Simulation summary

* tetragonal CrFeCuTe₄ [P4₁22, tetragonal]: DFT-HSE06 calculated energy gap 0.00 eV
* hexagonal In₂SrN₂ [P6₃/mmc, hexagonal]: DFT-HSE06 calculated energy gap 1.11 eV
* cubic Cs₂KCmCl₆ [Fm3̄m, cubic]: DFT-HSE06 calculated energy gap 6.11 eV
* ScRhZn4 [F-43m]: DFT-HSE06 calculated energy gap 0.55 eV
* triclinic C₁₃H₂₂O₅ [P1̄, triclinic]: DFT-HSE06 calculated energy gap 6.42 eV
* triclinic SnAg₂SrSe₃S [P1, triclinic]: DFT-HSE06 calculated energy gap 0.72 eV
* triclinic C₁₂H₂₆Cl₂N₂O₂ [P1̄, triclinic]: DFT-HSE06 calculated energy gap 7.08 eV
* hexagonal NiLaP [P6₃/mmc, hexagonal]: DFT-HSE06 calculated energy gap 0.00 eV